Calculated properties

- Fe₃N₂ (iron nitride) (I4/mmm), non-spin-polarized: r2SCAN volume 9 Å³ per atom
- Ta-Cr-Cu compound Ta₂Cr₃Cu (R-3m): PBEsol density of states within about 0.2 eV of the Fermi level 0.992 states/eV per atom
- Hf-Mn-Rh-Fe compound HfMnRhFe (F-43m): r2SCAN+SOC net magnetic moment 1.4 μB per atom
- Ti₃CrN₂ (titanium chromium nitride) (Imma): v2-sregTM net magnetic moment 0.2 μB per atom
- In5GaTe8 (I-4), at 1.5 GPa: LDA density of states within about 0.4 eV of the Fermi level 0.280 states/eV per atom
- Nb-Ta-Mo compound Nb₂TaMo (Fm-3m): SevenNet-l3i5 (machine-learned potential) (remark: without LO-TO splitting) highest zone-center phonon frequency 181 cm⁻¹
- Sn₃S₂Se₂Te₂ (P3m1): HSE06+D3(BJ) (remark: doubtful: it includes the strain energy of another functional's geometry) formation energy -0.3 eV per atom
- Ti2VS4Te2 (P3m1), on the lattice of W2VS4Te2: rev-vdW-DF2 calculated band gap 0.0 eV